1. the third transition state in the aqueous cleavage of the Si-O bond of Si(OSiH3)2(OH)-OH (a cluster model of SiO2) by HF with H3O⁺, 3 further explicit waters, etchant at 1 mol/L, its parts already together, associative path; at this point: H transfer: B3LYP-D4/C-PCM Si–O_LG distance (LG: leaving group) 1.691 Å, magnitude of the unstable-mode frequency 447 cm^-1
2. the first intermediate in the aqueous cleavage of the Si-O bond of SiF3-OGe(OH)3 (a cluster model of SiGe's oxide) by water (helped by H3PO4), 3 further explicit waters, etchant at 1 mol/L, associative path; at this point: adduct: B3LYP-D4/C-PCM Si–O_LG distance (LG: leaving group) 1.655 Å
3. first intermediate in the aqueous cleavage of the Si-O bond of Si(NH2)2(OH)-OSiH3 (a cluster model of silicon oxynitride) by HF2⁻, 3 further explicit waters, etchant at 1 mol/L, associative path; at this point: adduct: B3LYP-D4/C-PCM Si–O_LG distance (LG: leaving group) 1.670 Å, internuclear separation R(Si–F) of the new bond 1.722 Å, angle between the newly formed bond and the leaving-group bond 93 degrees
4. third transition state in the aqueous cleavage of the Si-O bond of Si(CH2SiH3)(OH)2-OSiH3 (a cluster model of a low-k film or a silane's monolayer) by HF, 3 further explicit waters, etchant at 1 mol/L, associative path; at this point: Si-O breaks: B3LYP-D4/C-PCM Si–O_LG distance (LG: leaving group) 2.416 Å, magnitude of the unstable-mode frequency 87 cm^-1
5. first transition state in the aqueous cleavage of the Si-O bond of Si(OH)-O at a corner of the cube Si8O12, whose other corners bear H (a cluster model of SiO2) by H3PO4, 3 further explicit waters, etchant at 1 mol/L, associative path; at this point: Si-O forms: B3LYP-D4/C-PCM Si–O_LG distance (LG: leaving group) 1.693 Å, magnitude of the unstable-mode frequency 88 cm^-1, forming Si–O bond distance 2.123 Å, attack angle relative to the bond to the leaving group 175 degrees
6. the second transition state in the aqueous cleavage of the Si-O bond of Si(OSiH3)F2-OSiH3 (a cluster model of SiO2) by acid hydrolysis with H3O⁺, 3 further explicit waters, etchant at 1 mol/L, associative path; at this point: H transfer: B3LYP-D4/C-PCM Si–O_LG distance (LG: leaving group) 1.794 Å, magnitude of the unstable-mode frequency 468 cm^-1
7. first transition state in the aqueous cleavage of the Si-O bond of Si(NHSiH3)(OSiH3)(OH)-OSiH3 (a cluster model of silicon oxynitride) by water, 3 further explicit waters, in pure water, associative path; at this point: Si-O forms: B3LYP-D4/C-PCM Si–O_LG distance (LG: leaving group) 1.647 Å, magnitude of the unstable-mode frequency 92 cm^-1, forming Si–O bond distance 2.271 Å, attack angle relative to the bond to the leaving group 80 degrees
8. second intermediate in the aqueous cleavage of the Si-O bond of SiF3-OSiH3 (a cluster model of SiO2) by water (helped by ethylenediamine), 3 further explicit waters, etchant at 1 mol/L, associative path; at this point: adduct: B3LYP-D4/C-PCM Si–O_LG distance (LG: leaving group) 1.782 Å
9. first intermediate in the aqueous cleavage of the Si-O bond of Si(OH)2F-OSi(OH)3 (a cluster model of SiO2) by H2O2 (keeping its O-O bond), 3 further explicit waters, etchant at 1 mol/L, associative path; at this point: adduct: B3LYP-D4/C-PCM Si–O_LG distance (LG: leaving group) 1.662 Å
10. third transition state in the aqueous cleavage of the Si-O bond of Si(OH)2F-OSi(OH)3 (a cluster model of SiO2) by water (helped by H3PO4), 3 further explicit waters, etchant at 1 mol/L, associative path; at this point: Si-O breaks: B3LYP-D4/C-PCM Si–O_LG distance (LG: leaving group) 2.246 Å, magnitude of the unstable-mode frequency 141 cm^-1
11. the first transition state in the aqueous cleavage of the Si-O bond of Si(OSiH3)(CH3)2-OSiH3 (a cluster model of a low-k organosilicate) by HF2⁻, 3 further explicit waters, etchant at 1 mol/L, associative path; at this point: Si-F forms: B3LYP-D4/C-PCM Si–O_LG distance (LG: leaving group) 1.689 Å, magnitude of the unstable-mode frequency 112 cm^-1, forming Si–F bond distance 2.264 Å, attack angle relative to the bond to the leaving group 80 degrees
12. reactant-complex minimum on the gas-phase potential energy surface for Si(OCH3)3(CH2CH2CH3) + cyclo[OSiH2OSiH2] → Si(OCH3)2(CH2CH2CH3)(OSiH2OSiH2OCH3), singlet; second reactant: a molecular model of a siloxane ring of two Si; surface modeled: silica: ωB97X-D3(BJ) silicon–oxygen distance of the longer bond formed during the reaction 2.80 Å, bond order from Mayer analysis of the longer Si–O bond formed on going from reactants to products 0.05